Simulation summary

With RPBE//r2SCAN+rVV10, we obtain for the reaction Hf(acac)4* + 4 H* (on O) → Hf vacancy holding 4 H + Hf(acac)4(g) at a top Hf atom (originally bonded to 5 O) on clean amorphous HfO2 surface (A = 1.19 nm² per surface cell) (remark: not checked against measurements; a state may be metastable; crowded by its periodic images; one patch of a glass that a learned potential made) a desorption energy of the etch product of -0.99 eV.